Calculated properties

## EtSH adsorbed on a free monolayer of h-BN, non-dissociative adsorption, θ = 0.74 nm⁻²
r2SCAN+rVV10 results
min. nonbonded d(H···B), H in adsorbate, B in surface: 2.86 angstrom